Cu4Ag3 in I4/mmm; r2SCAN meta-GGA; Cu 3d PDOS at E_F (states/eV/Cu atom) 0.095; Ag 4d PDOS at E_F (states/eV/Ag atom) 0.044
Ba2La4Sb3O2 in I4/mmm; r²SCAN+rVV10; Ba 5d PDOS at E_F (states/eV/Ba atom) 0.25; La 5d PDOS at E_F (states/eV/La atom) 0.66; La 4f PDOS at E_F (states/eV/La atom) 0.077; Sb 5s PDOS at E_F (states/eV/Sb atom) 0.001; Sb 5p PDOS at E_F (states/eV/Sb atom) 0.031; O 2p PDOS at E_F (states/eV/O atom) 0.055
Zr4ZnGa in I422; r2SCAN meta-GGA; Zr 4d PDOS at E_F (states/eV/Zr atom) 0.78; Zn 3d PDOS at E_F (states/eV/Zn atom) 0.016; Ga 4s PDOS at E_F (states/eV/Ga atom) 0.026; Ga 4p PDOS at E_F (states/eV/Ga atom) 0.26
HfCuSn2 in P4/nmm; r2SCAN meta-GGA; Hf 5d PDOS at E_F (states/eV/Hf atom) 0.96; Cu 3d PDOS at E_F (states/eV/Cu atom) 0.12; Sn 5s PDOS at E_F (states/eV/Sn atom) 0.035; Sn 5p PDOS at E_F (states/eV/Sn atom) 0.27
Y2MgAu4Al3 in P-4m2; r2SCAN meta-GGA; Y 4d PDOS at E_F (states/eV/Y atom) 1.05; Au 5d PDOS at E_F (states/eV/Au atom) 0.096; Al 3p PDOS at E_F (states/eV/Al atom) 0.48
LaGdO2 in R-3m; r2SCAN meta-GGA; La 5d PDOS at E_F (states/eV/La atom) 0.60; La 4f PDOS at E_F (states/eV/La atom) 0.13; Gd 5d PDOS at E_F (states/eV/Gd atom) 0.17; Gd 4f PDOS at E_F (states/eV/Gd atom) 0.068; O 2p PDOS at E_F (states/eV/O atom) 0.029
TiCu4Zn in F-43m; r2SCAN meta-GGA; Ti 3d PDOS at E_F (states/eV/Ti atom) 0.92; Cu 3d PDOS at E_F (states/eV/Cu atom) 0.055; Zn 3d PDOS at E_F (states/eV/Zn atom) 0.006
Nb15Ru in Pm-3m; r2SCAN meta-GGA; Nb 4d PDOS at E_F (states/eV/Nb atom) 1.05; Ru 4d PDOS at E_F (states/eV/Ru atom) 0.54
Sr2RhIrAl4 in Amm2; r2SCAN meta-GGA; Sr 4d PDOS at E_F (states/eV/Sr atom) 0.37; Rh 4d PDOS at E_F (states/eV/Rh atom) 0.36; Ir 5d PDOS at E_F (states/eV/Ir atom) 0.40; Al 3p PDOS at E_F (states/eV/Al atom) 0.42
La3PtO7 in Cmcm; r2SCAN meta-GGA; La 5d PDOS at E_F (states/eV/La atom) 0.052; La 4f PDOS at E_F (states/eV/La atom) 0.020; Pt 5d PDOS at E_F (states/eV/Pt atom) 1.43; O 2p PDOS at E_F (states/eV/O atom) 0.37
Ni2RuIr2 in Immm; r2SCAN meta-GGA; Ni 3d PDOS at E_F (states/eV/Ni atom) 1.30; Ru 4d PDOS at E_F (states/eV/Ru atom) 1.01; Ir 5d PDOS at E_F (states/eV/Ir atom) 1.06
Sn6As5 in C2/m; r²SCAN+rVV10; Sn 5s PDOS at E_F (states/eV/Sn atom) 0.12; Sn 5p PDOS at E_F (states/eV/Sn atom) 0.24; As 4s PDOS at E_F (states/eV/As atom) 0.029; As 4p PDOS at E_F (states/eV/As atom) 0.33